Si(110) covered by 1 ML H (one per top Si atom), etch step (*Si)(*SiH)SiF2 + H2O(g) → (*Si)SiF2(OH) + *SiH2 (H2O breaking the Si-Si chain bond; once the site has reacted with 1 HF), 1.25 nm^2 surface supercell
functional: transition-state theory on r2SCAN+rVV10
remark: this method missed its lab check on barriers
log10 of the rate per vacant site in s⁻¹ for barrier crossing from the gas phase, 1 Torr and 25 °C: -13.5
log10 of the rate per vacant site in s⁻¹ for barrier crossing from the gas phase, 1 Torr and 250 °C: -6.9
log10 of the rate per vacant site in s⁻¹ for barrier crossing from the gas phase, 1 Torr and 600 °C: -3.3
log10 k_ads→TS (s⁻¹) at 25 °C, adsorbed state as reactant: -7.7
log10 k_ads→TS (s⁻¹) at 250 °C, adsorbed state as reactant: 0.1

α-cristobalite SiO2(101) with single silanols (one OH per surface Si) at 4.9 per nm², reaction O-MoCl4* + H2 → O-MoHCl3* + HCl (co-reactant's ligand exchange; following O-H* + MoCl5 → O-MoCl4* + HCl; the grafted Mo is bonded to one O of the surface), periodic surface cell, 1.63 nm²
functional: transition-state theory on r2SCAN+rVV10
remark: this method missed its lab check on barriers
log₁₀ of the rate of crossing the barrier from the gas, per free site, in s⁻¹, at p = 1 Torr and T = 100 °C: -8.5
log₁₀ of the rate of crossing the barrier from the gas, per free site, in s⁻¹, at p = 1 Torr and T = 200 °C: -6.0
log₁₀ of the rate of crossing the barrier from the gas, per free site, in s⁻¹, at p = 1 Torr and T = 300 °C: -4.4
log₁₀ of the rate of crossing the barrier from the gas, per free site, in s⁻¹, at p = 1 Torr and T = 400 °C: -3.2